crystal  symmetry  system  method  result
TmNbO4  C2/c  at 600 K  r²SCAN  cubic force at classical thermal amplitudes (% of harmonic) 20; four-phonon percentage of the total scattering rate of heat-carrying phonons 14; Wigner coherence term as a percentage of total κL 22
cotunnite (PbCl2)  Pnma  holes  HSE06+SOC  thermopower S with 1e+18 carriers/cm³ at 300 K 658 uV/K; thermopower S with 1e+19 carriers/cm³ at 300 K 460 uV/K; thermopower S with 1e+20 carriers/cm³ at 300 K 266 uV/K; thermopower S with 1e+21 carriers/cm³ at 300 K 100 uV/K